Simulation summary

Within r²SCAN+rVV10, MoO2Cl2 adsorbed on a full inhibitor layer of trimethoxy(propyl)silane (bound by Si(nPr)(OMe)3 → SiC5H13O2* + CH3O*; 1.3 per nm²), less one molecule per cell, on clean C54-TiSi2(001) (1.57 nm² supercell) (remark: the slab has a lower form) is found to have a minimum O(molecule)–Si(surface) distance of 1.78 Å, a minimum O(molecule)–Ti(surface) distance of 1.88 Å, a minimum Mo(molecule)–Si(surface) distance of 2.36 Å, a height of the precursor Mo atom above the topmost heavy atom of the undisturbed layer of -1.8 Å and a net Bader charge of the adsorbed molecule of -2.31 e.

Within rev-vdW-DF2, Cu(CF3C(O)CC(CF3)O)(hfac) adsorbed on Cu(111) (hfac: hexafluoroacetylacetonate) (remark: this method missed its lab check) is found to have an energy of formation from Cu(s), H2O(g), CH4(g), HF(g) and H2(g) of 19.46 eV.